CaGeTe2 (R-3m); r2SCAN+rVV10; energy of formation -0.9 eV per atom
half-Heusler MgPtSb; DFT-r2SCAN; energy of formation -0.8 eV per atom
cubic CaAuBi; r2SCAN+rVV10; energy of formation -0.8 eV per atom
SrAu₂Ga₂ (P4/nmm); DFT-r2SCAN; energy of formation -0.6 eV per atom